{"formula": "pristine Mo(110)", "case": "reaction Ru(PhEt)(Et-chd) → C16H21Ru* + H* (by C-H scission; Ru(PhEt)(Et-chd) = (1-ethyl-1,4-cyclohexadiene)(ethylbenzene)ruthenium), 1.12 nm² cell", "xc": "optB88-vdW//r2SCAN+rVV10", "remark": "r2SCAN+rVV10 missed its lab check on barriers; crowded by its periodic images; the adsorbed molecule has a nearly broken bond", "activation barrier (from the adsorbed state) [eV]": 0.32}
{"formula": "amorphous SiO2 with 1.4 × 10¹⁴ free OH groups/cm²", "case": "etch step (*O)3SiF + HF(g) → (*O)2SiF2 + *OH (HF breaking the Si-O back bond, with a neighbouring group of the surface as the proton's relay), at the Si that starts bonded to F at 1.58, O at 1.62, O at 1.64 and O at 1.66 Å, whose 1.62 Å bond breaks, 1.45 nm² cell", "xc": "r2SCAN+rVV10", "remark": "this method missed its lab check on barriers; one patch of a glass that a learned potential made; one site of one small amorphous model; the surface is metastable, as it has a lower form", "activation barrier (from the adsorbed state) [eV]": 1.55, "transition-state energy (relative to the separated reactants) [eV]": 1.10, "reverse barrier [eV]": 2.38}
{"formula": "amorphous HfO2 surface with an OH density of 6.7 nm⁻²", "case": "reaction C3H9OSi* + H* → C3H10OSi at a full inhibitor layer of (diethylamino)trimethylsilane (bound by SiMe3(NEt2) + H* → SiC3H9* + C4H11N; 2.5 per nm²), 1.19 nm² cell", "xc": "ωB97M-V//r2SCAN+rVV10", "remark": "r2SCAN+rVV10 missed its lab check on layers' densities and losses; one patch of a glass that a learned potential made", "activation barrier [eV]": 1.29, "reaction energy (to the adsorbed products) [eV]": 1.10, "reaction energy (to the separated products) [eV]": 2.05, "desorption energy of the gaseous product [eV]": 0.95}
{"formula": "Si(100)-(2×1):F with one F per dimer atom", "case": "etch step (*Si)2(*SiF)Si• + CH3Cl(g) → (*Si)2(*SiF)SiCl + CH3(g) (the dangling bond taking Cl from CH3Cl), 1.18 nm² cell", "xc": "RPBE//r2SCAN+rVV10", "remark": "r2SCAN+rVV10 missed its lab check on barriers; semilocal DFT tends to lower or remove radicals' barriers", "activation barrier (from the adsorbed state) [eV]": 0.06, "transition-state energy (relative to the separated reactants) [eV]": 0.29, "reverse barrier (from the adsorbed products) [eV]": 0.43, "overall barrier (largest rise from any state to a later one, desorption included) [eV]": 0.29}
{"formula": "otherwise H-covered Si(001)-2×1 with unrebonded SB steps", "case": "reaction CH3* + H* → CH4(g) (recombinative desorption) at two neighbouring atoms of a step's edge (Si-CH3 and Ge-H), 4.73 nm² cell", "xc": "HSE06-D3(BJ)//r2SCAN+rVV10 with a ωB97M-V cluster correction", "remark": "r2SCAN+rVV10 missed its lab check on barriers; a spin crossing wasn't calculated; a state with two lone dangling bonds may have a lower, spin-polarized form", "activation barrier [eV]": 3.00}
{"formula": "amorphous Si3N4 surface with 4.3 NH2 nm⁻² and 4.3 NH nm⁻²", "case": "reaction MoOF4 → MoOF3* + F* (opening one of the surface's Si-N bonds), 1.16 nm² cell", "xc": "r2SCAN+rVV10", "remark": "this method missed its lab check on barriers; an electron probably moves on adsorption; its edge-sharing tetrahedra may be unusually reactive; one patch of a glass that a learned potential made; the slab has a lower form", "activation barrier (from the adsorbed state) [eV]": 0.76}
{"formula": "Ge(100)-(2×1):H with one H per dimer atom", "case": "etch step (*Ge)2(*GeH)GeH + CF2(g) → (*Ge)(*GeH)GeH-CF2-*Ge (CF2 inserting into the Ge-Ge back bond), 1.28 nm² cell", "xc": "rev-vdW-DF2//r2SCAN+rVV10", "remark": "r2SCAN+rVV10 missed its lab check on barriers", "activation barrier (from the adsorbed state) [eV]": 0.35, "transition-state energy (relative to the separated reactants) [eV]": 0.17, "reverse barrier [eV]": 1.52, "overall barrier (largest rise from any state to a later one) [eV]": 0.35}
{"formula": "amorphous InGaZnO4 with 6.9 OH per nm²", "case": "reaction O-H* + O-AlCl2* → (O)2AlCl* + HCl (later ligand exchange; following O-H* + AlCl3 → O-AlCl2* + HCl; the grafted Al is bonded to one O and one OH of the surface), 1.16 nm² cell", "xc": "HSE06-D3(BJ)//r2SCAN+rVV10", "remark": "r2SCAN+rVV10 missed its lab check on barriers; may be largely strain; one patch of a glass that a learned potential made; the products lie above the transition state; the saddle covers only part of the step", "activation barrier [eV]": 1.08}
{"formula": "Cu native-oxide surrogate, Cu2O(100) with 5.6 bridging OH per square nanometer", "case": "reaction O-H* + RuO4 → O-RuO3(OH)*, 1.43 nm² cell", "xc": "r2SCAN+rVV10", "remark": "this method missed its lab check on barriers; a lower path may exist; a structure isn't fully relaxed; an electron probably moves on adsorption; the path was followed in a higher electronic state", "activation barrier (from the adsorbed state) [eV]": 1.00}
{"formula": "amorphous Al2O3 surface with an OH density of 7.2 nm⁻²", "case": "reaction O-H* + SiMe2(nOct)(NMe2) → O-SiMe2(nOct)* + HNMe2 (SiMe2(nOct)(NMe2) = (dimethylamino)dimethyl(octyl)silane), 2.22 nm² cell", "xc": "rev-vdW-DF2//r2SCAN+rVV10", "remark": "r2SCAN+rVV10 missed its lab check on barriers; a lower path may exist; crowded by its periodic images; one patch of a glass that a learned potential made; the slab has a lower form", "activation barrier (from the adsorbed state) [eV]": 1.07}
{"formula": "Ge(001)-(2×1):Cl", "case": "reaction H2(g) + Cl* → H* + HCl(g) (exchange with a surface group; the two bonds swap partners) at a surface Sn atom next to Ge, 2.56 nm² cell", "xc": "ωB97M-V//r2SCAN+rVV10 with a CCSD(T) cluster correction", "remark": "not checked against measurements", "activation barrier (from the adsorbed state) [eV]": 1.98, "transition-state energy (relative to the separated reactants) [eV]": 1.93, "reverse barrier (from the adsorbed products) [eV]": 1.50, "overall barrier (largest rise from any state to a later one, desorption included) [eV]": 1.98}
{"formula": "fluorinated monoclinic ZrO2(-111), with 18.0 F per nm²", "case": "ligand transfer F* + AlCl3 → Cl* + AlFCl2, which hands Cl to a top Zr atom (originally bonded to 5 F and 3 O), 1.33 nm² cell", "xc": "rev-vdW-DF2//r2SCAN+rVV10", "remark": "r2SCAN+rVV10 missed its lab check on barriers; a higher saddle may lie on the way; the starting site has a lower form; the surface is metastable, as it has a lower form", "activation barrier (from the adsorbed state) [eV]": 0.74, "transition-state energy (relative to the separated reactants) [eV]": -0.39, "reverse barrier (from the adsorbed products) [eV]": 0.01, "overall barrier (largest rise from any state to a later one, desorption included) [eV]": 1.28}
{"formula": "SiC (4H polytype, (0001) surface, one OH bound to each top Si)", "case": "reaction Ru(tmm)(CO)3 → Ru(tmm)(CO)2* + CO (Ru(tmm)(CO)3 = tricarbonyl(trimethylenemethane)ruthenium), 0.98 nm² cell", "xc": "HSE06-D3(BJ)//r2SCAN+rVV10", "remark": "r2SCAN+rVV10 missed its lab check on barriers; a higher saddle may lie on the way; on the hexagonally stacked one of this polytype's two terraces", "activation barrier (from the adsorbed state) [eV]": 1.83, "transition-state energy (relative to the separated reactants) [eV]": 1.33}
{"formula": "H-covered Si(001)-2×1, with one As atom in the nearest like top site that isn't bonded to the site", "case": "reaction H* + H* → H2(g) (recombinative desorption) at the two atoms of one dimer (Si-H and Si-H), no H on As, 2.36 nm² cell", "xc": "HSE06-D3(BJ)//r2SCAN+rVV10", "remark": "r2SCAN+rVV10 missed its lab check on barriers", "activation barrier [eV]": 2.64, "reverse barrier (from the adsorbed products) [eV]": 0.53}
{"formula": "pristine W(110)", "case": "reaction C2H5O* → C2H5* + O* at a full inhibitor layer of ethanol (bound by EtOH → C2H5O* + ½ H2; 6.7 per nm²), 1.48 nm² cell", "xc": "r2SCAN+rVV10", "remark": "this method missed its lab check on layers' densities and losses; a lower path may exist", "activation barrier [eV]": 0.79}
{"formula": "bare MgO(100)", "case": "etch step COF2(g) → COF (on 1 Mg and 1 O) + F (on 2 Mg) (COF2 breaking its C-F bond), 1.41 nm² cell", "xc": "RPBE//r2SCAN+rVV10", "remark": "not checked against measurements; a lower path may exist; the path starts from an adduct; the saddle covers only a later part of the step; the saddle may be that of another motion", "activation barrier (from the start of the path) [eV]": 0.31, "transition-state energy (relative to the separated reactants) [eV]": -0.18}